Calculated properties

With PBEsol, we obtain for HfO2: the (−111) surface of monoclinic HfO2 with 1 O and 4 H added, structure 6d732a an energy relative to the initial configuration of -2.40 eV. With PBEsol, we obtain for Si: the Si(001) surface with 2 N and 2 H added, structure a3badc an energy relative to the initial configuration of -0.12 eV.